Calculated properties

1. perovskite BaZrO3 with 2 Bi for Ba and 1 Ba vacancy in 8 formula units, lowest arrangement found, stress-free, space group P4mm: r2SCAN+rVV10 (remark: not checked against measurements) mean bond distance around Ba 2.905 Å, shortest Ba–ligand distance 2.756 Å, effective number of nearest neighbors around Ba 11.2, maximum Ba displacement from the ideal position 0.13 Å, mean bond distance around Bi 2.257 Å, shortest Bi–ligand distance 2.239 Å